RPBE at r2SCAN's lattice predicts that a defect pair of oxygen at an interstitial site and beryllium at the silicon position (O$_{i}$–Be$_{Si}$) in 4H-silicon carbide (P6$_3$mc, No. 186) (4H polytype, charge -1, Cs symmetry, local vibrational mode: the highest of 4, mainly a stretch of C-O) has a harmonic frequency of 1254 cm^-1. r²SCAN predicts that a Zn atom (bonded to 4 O; 2.82 Å from the defect) at an O vacancy with one H 2.6 Å away (charge -1; as H on metal; the missing O was bonded to 3 In and 1 Zn; the metals nearest to the vacant site are In at 1.8 Å, Zn at 2.3 Å, In at 2.3 Å, In at 2.6 Å and Zn at 2.8 Å) in amorphous InGaZnO_x (In/Ga/Zn molar ratio 2/1/3) (remark: not checked against measurements; a learned potential made the glass; it may ionize in a larger cell; metals trap two of the electrons, and in HSE06 such forms are almost never as stable as charge +1; without the cell's charged background, about 0.2 eV higher per unit of positive charge; with the core hole its sign may differ) has an initial-state contribution to the Zn 1s binding energy shift from the average over Zn atoms in the defect-free film of -0.21 eV and an initial-state Zn 1s core-level shift (CLS) from the same atom's binding energy in the pristine structure of -0.02 eV. RPBE predicts that Zn on the Ti site at the (131) twin boundary in C54 TiSi$_2$ (0.73 nm² of boundary area per solute atom, cell axes in order of increasing length a, b, c) (remark: not checked against measurements) has a solute-induced change in the work of separation per solute atom in the Rice-Wang model, lowest-energy site on either fracture surface (negative = embrittling) of -1.72 eV. HSE06 ΔSCF on r2SCAN geometries gives a defect pair of silicon at the lanthanum position and nitrogen at the oxygen position (SiLa–NO) in hexagonal lanthanum oxide (charge +2, on the O site with 4 La at 2.37 to 2.45 Å, atom: Si with 3 O at 1.65 to 1.67 Å and 1 N at 1.77 Å, part of the defect) (remark: such values missed their lab check; the frozen core may make Si's shifts 10 to 20% too large) a Si 2p binding energy minus that of silicon substituting for lanthanum in charge state +1 of -0.14 eV. ωB97M-V/C-PCM//B3LYP-D4 predicts that the two-HF pathway for Ti–O cleavage in the Ti(OH)$_3$-OTi(OH)$_3$ model of TiO$_2$ in aqueous solution (1 M pre-complexed etchant, +3 explicit H2O, new metal-ligand bond forms first) (remark: this method missed its lab check; includes the metal's uptake of water; the metal may hold too few waters; forms with a further bridge, which can be much lower, were left out) has a ΔG of the reactant complex vs. separated reactants (25 °C) of -22.1 kJ/mol, a ΔG of TS1 for Ti-F bond formation at 25 °C with respect to the separate reactants of -10.3 kJ/mol, a Gibbs free energy at 25 °C of intermediate Int1 (after the metal binds a new ligand other than water, before bond cleavage) referenced to the infinitely separated reactants of -48.9 kJ/mol, a Gibbs energy of the Ti–F bond-forming transition state (TS2) at 25 °C measured from the reactants at infinite separation of -36.8 kJ/mol, a G(INT2) − G(separated reactants) at 25 °C (bond intact, new non-aqua ligand on the metal) of -101.6 kJ/mol and a G$_{rel}$ of the 3rd TS (Ti-O bond-breaking step, T = 25 °C, zero at isolated reactants) of -42.5 kJ/mol. harmonic transition-state theory on r2SCAN+rVV10//rev-vdW-DF2 gives Al(CH$_3$CH(CH$_2$)CH$_3$)3* → Al(CH$_3$CH(CH$_2$)CH$_3$)2* + CH$_3$CH(CH$_2$)CH$_3$* on Al/Ni-terminated NiAl(110) with 1.8 CH$_2$CHCH$_2$ nm⁻² preadsorbed (A = 1.64 nm²) (remark: the same calculation in rev-vdW-DF2 missed its lab check on clean surfaces' barriers; the barrier may be too high, as the path starts above the reactants' lowest state; the saddle has no imaginary mode on a rigid slab; the layer rearranges into a higher form than its reference, and a lower one may exist; any barrier to entering the layer is left out; may be too fast, as any rise to the separated fragments isn't counted) a log10 γ (reaction probability per gas-phase collision with the surface, no blocking by the layer, 300 °C) of 0.0. HSE06//r2SCAN+rVV10 gives initially clean AlN(10$\bar{1}$0) after adsorption of 6.5 F atoms per nm² (cell area 0.93 nm²) (remark: a rebuilt layer, which a real surface needn't reach) a shift of the vacuum level from the unmodified surface, relative to the potential deep in the slab of 1.81 eV. PBE0-D3(BJ)//ωB97X-D3(BJ) gives the product complex of the gas-phase silylation Rh(Me-amd)(CO)2 + Si2H6 → Rh(SiH3)(CO)2 + SiH3N(C(CH3)(NCH3))(CH3) (singlet; Me-amd: N,N'-dimethylacetamidinate) (remark: not checked against measurements) a relative enthalpy at 298 K (vs. separated reactants) of -88.5 kJ/mol. LAK on r2SCAN geometries gives an O atom (bonded to 4 In; 3.81 Å from the defect) at two interstitial H from a split H2 (charge 0; as one H on metal and a hydroxyl; the metals nearest to either H are In at 1.9 Å, In at 2.0 Å, In at 2.5 Å, In at 2.6 Å and In at 2.7 Å) in amorphous In-Ga-Zn oxide (In:Ga:Zn = 10:1:1) (remark: such values missed their lab check; a learned potential made the glass) an oxygen-17 quadrupolar coupling C_Q of 3.12 MHz. HSE06 predicts that interstitial Pt in WO3 (P21/c) (remark: a lower state may be missing; spin-orbit coupling matters here, and is left out; less sure for a partly filled d or f shell; a charge may not be stable; the carriers may be the host's own; the host's gap is unsure; this method missed its lab check) has a (5+/4+) transition level above the valence band of 0.45 eV and a (5+/4+) transition level below the conduction band of 2.71 eV. HSE06 gives a defect pair of titanium at the hafnium position and phosphorus at the silicon position (TiHf–PSi) in hafnon (hafnium silicate) (charge -3, spin 1, about C1 symmetry, nucleus: O with 1 Si at 1.61 Å, 1 Hf at 2.06 Å and 1 Ti at 2.24 Å, 2.24 Å from the atom with the most spin) a ¹⁷O hyperfine coupling (A$_{xx}$ + A$_{yy}$ + A$_{zz}$)/3 of -3.08 MHz, a ¹⁷O anisotropic hfi parameter (A∥ − a)/2 of -0.83 MHz, a ¹⁷O quadrupole coupling constant of -3.53 MHz, a η$_Q$ of 0.18, an atomic spin population (Voronoi partitioning) of 0.023 electrons and a local s-channel spin population (PAW-sphere projection) of 0.001 electrons. r²SCAN predicts that ruthenium (Fm$\bar{3}$m, No. 225) (uniaxial tension along [100] superimposed on a constant hydrostatic tensile stress of 2 GPa, other stress components relaxed, stress and strain relative to the hydrostatic state) has a true axial stress σ$_t$ under 1% tensile strain of 3.30 GPa, a true axial stress σ$_t$ under 2.5% tensile strain of 8.00 GPa and a true axial stress σ$_t$ under 5% tensile strain of 16.2 GPa. RPBE//r2SCAN+rVV10 gives the reaction Al* + 3 F* + 2 THF(g) → Al vacancy + AlF3(THF)2(g) at a top Al atom (originally bonded to 3 F and 3 O) on fluorinated α-Al$_2$O$_3$(0001) with 10.2 F/nm² (rebuilt surface, 1.37 nm² simulation cell) (remark: not checked against measurements; the surface has many rebuilt forms, and lower ones may exist) an overall reaction energy, normalized per atom removed of 1.37 eV. HSE06 predicts that C on O's site in HfO2 (Pca21) (on the O site with 3 Hf neighbours at a mean 2.10 Å, net spin 0 μB at charge 0 and 1 μB at charge -1, in a metastable form at charge -1) (remark: a lower electronic state was found; such energies were too low in their lab check) has a vertical photoionisation energy for electron release from charge state -1 of 4.30 eV and a vertical photoluminescence energy for hole capture at charge -1 of 1.79 eV. r2SCAN+rVV10 predicts that the etch reaction LaCl3(s) + CH3SH(g) → LaCl2(SCH3)(g) + HCl(g) of bulk solid phase of LaCl$_3$ (P63/m) has an overall reaction energy, normalized per atom removed of 4.35 eV. ωB97X-D3(BJ) predicts that the gas-phase abstraction Ir(acac)(cod) + CH3 → Ir(CH3C(O)CHC(CH2)O)(cod) + CH4 (acac: acetylacetonate, cod: 1,5-cyclooctadiene) has a ΔS‡(298 K, 1 bar) relative to separated reactants on the doublet surface of -126.6 J/(mol K) and a vibrational zero-point component of Δ‡H on the doublet PES referenced to the separated reactants of -2.5 kJ/mol. harmonic transition-state theory on r2SCAN+rVV10//rev-vdW-DF2 gives the reaction (CH3)2NNH2* → N(CH3)2* + NH2* on Mo(110) precovered with 1.1 PhMe per nm² (1.75 nm² cell) (remark: the same calculation in rev-vdW-DF2 missed its lab check on clean surfaces' barriers; any barrier to entering the layer is left out; may be too fast, as any rise to the separated fragments isn't counted) a log10 γ (reaction probability per gas-phase collision with the surface, no blocking by the layer, 300 °C) of 0.0. harmonic transition-state theory on RPBE//rev-vdW-DF2 predicts that *CH$_2$CHC → *CHCHC + *H over Rh(100) has a log10 of the forward rate constant in s⁻¹ at 200 °C of 5.1, a log10 of the forward rate constant in s⁻¹ at 300 °C of 6.4, a log10 of the forward rate constant in s⁻¹ at 400 °C of 7.4 and a log10 of the backward rate constant in site⁻¹ s⁻¹ at 300 °C and unit coverages of 7.7. HSE06 ΔSCF on r2SCAN+rVV10 geometries gives a surface O atom (bonded to Ti, and to Mo of the adsorbate; 0.7 Å above the adsorbate-free surface's top heavy atom) beside reacted MoF6 (split into F4MoO (with O from the slab, on O and Ti) and 2 × F (on Ti)) on bare (110) surface of rutile TiO$_2$ (0.87 nm⁻² coverage) (remark: its lab check passed, but had no case like this; other products may be lower) an O 1s core-level binding energy (CLBE, from the surface's pre-adsorption vacuum level, aligned to one measured peak) of 536.13 eV and an O 1s BE shift from the substrate signal of -0.01 eV. harmonic transition-state theory on RPBE//rev-vdW-DF2 gives the reaction Si(CH3)3(OCH(CH2N(CH3)2)(CH3))* → dmap* + Si(CH3)3* on Cu(111) (dmap: 1-dimethylamino-2-propoxide) a log10 of the backward rate constant in site⁻¹ s⁻¹ at 300 °C and unit coverages of -1.6 and a log10 of the reactive sticking probability at 300 °C of -34.6. r2SCAN+rVV10 gives a single Ni atom adsorbed on monolayer 1T-SnS$_2$ a shortest distance to an S atom at the most stable adsorption site of 2.15 Å, a vertical adatom height in the most favourable adsorption site, referenced to the clean surface's outermost atom of 0.02 Å, a Bader charge in the ground-state adsorption site of 0.32 e and a Hirshfeld spin moment (absolute value) of the adsorbed atom at its global-minimum adsorption site of 0.00 Bohr magnetons. r2SCAN+rVV10 gives a wurtzite-phase Al$_{0.67}$Sc$_{0.33}$N(0001) layer between two molybdenum (110) contacts held at the same potential (8 cation planes thick, ordered alloy with zigzag chains of the rarer cation, bcc Mo strained to fit the film, abrupt single-domain model, with 1/3 N removed and 1/3 O added for each outermost cation at its top interface, polarized away from the top interface, at the interface that the polarization points toward) (remark: not checked against measurements) a distance between the film's outermost cation plane and the first electrode plane of 2.59 Å, an intralayer buckling of the electrode's 1st layer of 0.37 Å, a Bader charge per unit area of the electrode half nearer the interface of -3.22 e/nm², an average Bader charge per N atom in the film's outermost N layer of -2.21 e and a largest outward offset of the film's N from its terminal cation layer of -0.36 Å. ωB97M-V/SMD//B3LYP-D4 predicts that the aqueous cleavage of the Ga-O bond of Ga(OH)2(H2O)-OIn(OH)2(H2O) (a cluster model of an oxide of In, Ga, Zn or Sn, such as IGZO or ITO) by H3PO4 (3 further explicit waters, etchant at 1 mol/L, a path on which the metal first binds the new group) (remark: this method missed its lab check; the metal has fewer neighbors than in many solids, so may react far more easily than its film; the metal may hold too few waters; ωB97M-V's barriers on metals are below measured ones; forms with a further bridge, which can be much lower, were left out) has a gas-phase ΔE$_{el}$ part of the activation Gibbs energy at 25 °C of 52.4 kJ/mol, an implicit solvation contribution to the free energy barrier at 25 °C of 10.5 kJ/mol, a zero-point energy contribution to the Gibbs free energy of activation at 25 °C of -14.2 kJ/mol, a ΔH‡_thermal (25 °C, excl. ZPE) of 1.9 kJ/mol and an entropic contribution (−TΔS‡) to the Gibbs free energy of activation at 25 °C of -4.3 kJ/mol. binary-encounter-Bethe (BEB) theory on Hartree-Fock orbitals with an ωB97M-V threshold predicts that gaseous W(vtms)(CO)4 (name: tetracarbonyl(vinyltrimethylsilane)tungsten) (remark: not checked against measurements) has a total electron impact ionisation cross-section at 8 eV of 0.166 Å², a total electron impact ionisation cross-section at 10 eV of 1.27 Å², a total electron impact ionisation cross-section at 12 eV of 2.46 Å², a total electron impact ionisation cross-section at 15 eV of 4.69 Å², a total electron impact ionisation cross-section at 20 eV of 10.4 Å² and a total electron impact ionisation cross-section at 30 eV of 20.3 Å². r²SCAN gives osmium diffusion by exchange with a vacancy in molybdenum mononitride (Pnma, No. 62) (on the Mo site, paired with a V_Mo, axes b < c < a) a QTAIM charge of Os in the ground-state configuration of 1.13 e, a m_Os, lowest-energy state of 0 Bohr magnetons, a ΔV$_{rel}$ (ground state) of -6.0 Å^3, a closest Os-N contact in the lowest-energy structure of 2.08 Å and a closest Os-Mo contact in the lowest-energy structure of 2.68 Å. DD-RSH-CAM predicts that carbon at the aluminum position (CAl) in Al$_4$Sb$_3$As (P$\bar{4}$3m, No. 215) (chemically ordered alloy) (remark: spin-orbit coupling matters here, and is left out; this method missed its lab check) has a (+/0) donor level above the valence band of 0.78 eV, a (+/0) donor level below the conduction band of 0.69 eV, a (0/-) acceptor level above the valence band of 1.09 eV and a (0/-) acceptor level below the conduction band of 0.38 eV. r2SCAN on HSE06 geometries gives a defect pair of a vacancy on the nitrogen sublattice and sulfur at the nitrogen position (VN–SN) in boron nitride (F$\bar{4}$3m, No. 216) (charge +1, spin 1/2, about Cs symmetry, nucleus: B with 3 N at 1.50 to 1.55 Å, with the most spin, mean of 2 alike) (remark: a lower, rearranged state exists; in a test radical the isotropic part was over 25% off the all-electron value) a ¹¹B isotropic HFCC of 126 MHz and a ¹¹B anisotropic hyperfine constant b (A∥ = a + 2b) of 17.9 MHz. harmonic transition-state theory on r2SCAN+rVV10//rev-vdW-DF2 gives the reaction Al(CH3CH(CH2)CH3)3Cl* + Co(tmeda)Cl* → Co(CH3CH(CH2)CH3)(tmeda)Cl* + Al(CH3CH(CH2)CH3)2Cl* on Al/Co-terminated CoAl(110) (tmeda: tetramethylethylenediamine) (remark: the same calculation in rev-vdW-DF2 missed its lab check on barriers; a bond is so stretched that an adsorbate may be little more than its pieces; the energy of spin polarization is rev-vdW-DF2's; may be too high, as its change with spin is borrowed; only an estimate, as no saddle converged; the slab's lower magnetic state isn't used) a log10 of the backward rate constant in site⁻¹ s⁻¹ at 300 °C and unit coverages of -11.3. r2SCAN+rVV10 gives the reaction Zn-O-H* + SiCl4 → Zn-O-SiCl3* + HCl (next cycle's ligand exchange; following O-H* + ZnMe2 → O-ZnMe* + CH4 and then O-ZnMe* + H2O → O-Zn(OH)* + CH4; the grafted Zn is bonded to one O and one OH of the surface) on SiO$_2$(101) (α-cristobalite, 4.9 single silanols/nm²) (simulation cell of area 1.63 nm²) (remark: not checked against measurements; other bonds change too) an overall reaction energy ΔE (isolated reactants → isolated products) of -0.65 eV, a pre-desorption reaction energy E$_{rxn}$ (vs. separated reactants) of -0.86 eV and a volatile by-product desorption energy of 0.21 eV. RPBE on r2SCAN geometries predicts that one impact of a neutral 25 eV Ne atom on clean Si(100) (p(2×2), buckled dimers) (0° off normal, aimed 0.1 Å from the uppermost Si, initial line of flight 0.10 Å from top Si and 1.82 Å from Si at depth 1.4 Å, T$_{sub}$ = 0 K) (remark: not checked against measurements; the slab is thin for this impact; not converged with the k-mesh; one trajectory, not a mean) has a ΔE from the pre-impact slab and free projectile to the relaxed slab and everything that left it, at rest of 5.35 eV. harmonic transition-state theory on r2SCAN+rVV10//rev-vdW-DF2 gives the surface reaction Nb(CH$_3$)$_3$Cl$_2$(a) → Nb(CH$_2$)(CH$_3$)$_2$Cl$_2$(a) + H(a) on the Si termination of NbSi$_2$(10$\bar{1}$2) in the presence of 13.7 preadsorbed Si atoms per nm² (A = 1.53 nm²) (remark: the same calculation in rev-vdW-DF2 missed its lab check on clean surfaces' barriers; the layer has a lower arrangement that the search missed; may be too fast, as any rise to the separated fragments isn't counted) a log10 of the reactive sticking probability at 300 °C of -8.4. ωB97M-V/SMD//B3LYP-D4 gives the wet-etch step in which HF cleaves the Si-O bond of Si(CH$_2$OH)(OH)$_2$-OSiH$_3$, a cluster representing a low-κ film or a silane monolayer, in aqueous solution (extra explicit waters: 3, etchant: 1 M, mechanism: associative) (remark: this method missed its lab check) a ΔE$_{elec}$ of the reactant complex vs. separated reactants of -39.7 kJ/mol, an electronic energy ΔE of the first TS (formation of the silicon-fluorine bond) with the isolated reactants as zero of -25.5 kJ/mol, an electronic energy of adduct IM1 with respect to the separated reactants of -39.5 kJ/mol, a TS2 electronic energy (2 × H transfer, vs. free reactants) of -29.0 kJ/mol, an electronic energy ΔE of intermediate 2 (adduct) referenced to the free reactants of -37.4 kJ/mol and a relative electronic energy of TS3 (Si-O scission, separated reactants set to zero) of -32.7 kJ/mol.